DFT results

## gaseous SiOCl, name: chlorooxosilicon
ωB97M-V without VV10//ωB97X-D3(BJ) results
remark: not checked against measurements
rotationally averaged electronic polarisability in the static limit: 6.72 Å^3

## Mg (I4/mmm)
TASK results
remark: not checked against measurements; the lattice has imaginary phonons at 295 K in one or more functionals
spin-summed Fermi surface area: 31.9 Å⁻²
average Fermi velocity: 12.9 ×10⁵ m/s
electronic density of states at the Fermi energy, N(EF): 0.368 states/(eV atom)

## the gas-phase dissociation CoBr(CO)2 → CoBr(CO) + CO
B2GP-PLYP-D3(BJ)//ωB97X-D3(BJ) results
remark: not checked against measurements
BDE at 0 K: 0.94 eV

## monoclinic arsenic selenide, Ta at an interstitial site
HSE06 results
distance between Ta and its nearest neighbor Se in the +4 charge state: 2.42 Å
distance between Ta and its nearest neighbor Se in the +1 charge state: 2.42 Å
distance between Ta and its nearest neighbor Se in the -1 charge state: 2.46 Å

## bare r-TiO2(110) (rutile phase), Cl atom (in Cl3Hf; bonded to Hf) of the adsorbed product of the step HfCl4 → HfCl3* + Cl*, adsorbate coverage of 0.87 per nm²
r2SCAN ΔSCF on r2SCAN+rVV10 geometries results
remark: not checked against measurements; the product may have lower forms
Cl 2p3/2 CLS vs. Hf-bonded Cl in gas-phase HfCl4: -1.81 eV
initial-state Cl 2p3/2 chemical shift referenced to Hf-bonded Cl in the free HfCl4 molecule: -0.60 eV
final-state component ΔE_final of the Cl 2p3/2 shift from Cl bonded to Hf in HfCl4 gas: -1.21 eV

## splitting of cyclo[CH2CH2CHCHCH] into cyclopentadiene and atomic hydrogen on nickel (111) (all species adsorbed)
r2SCAN+rVV10//rev-vdW-DF2 results
remark: not checked against measurements
reaction energy for separately adsorbed reactants and products: -0.26 eV

## monoclinic hafnia, N at an interstitial site complexed with N at an interstitial site, charge -1, spin 1/2, about Ci symmetry, nucleus: O with 3 Hf at 2.06 to 2.11 Å and 1 N at 2.34 Å, 2.34 Å from the atom with the most spin, mean of 2 alike
HSE06 results
¹⁷O isotropic hyperfine coupling constant: -6.05 MHz
anisotropic part b of the ¹⁷O hyperfine interaction (A∥ = a_iso + 2b): -3.76 MHz
quadrupolar coupling constant χ of oxygen-17: 2.29 MHz
quadrupolar asymmetry parameter ηQ: 0.75
net unpaired spin inside the atomic Voronoi polyhedron: 0.024 electrons
net s-electron spin within the atom's projector augmented-wave sphere: 0.001 electrons

## SiO2, recoiling O atom, α-quartz structure, bonded to 2 Si, 180-atom cell at 0 K, kicked along [0.1 0.09 -0.19 1], 54° from pointing at a bonded neighbour, on a line that passes 1.3 Å from the Si atom 1.0 Å ahead, one trajectory after a recoil of 15.7 eV
r²SCAN results
remark: not checked against measurements
E_stored (relaxed defect configuration): 7.83 eV